First-principles data

O at the (11-24)[1-100] symmetric tilt grain boundary in hcp Ru, one solute atom per 0.65 nm² / GGA-PBEsol (remark: only its sign in r2SCAN was checked against measurements) / Δ(2γ_int) per solute atom in the Rice-Wang model, solute in the as-cleaved position (negative = embrittling): -2.29 eV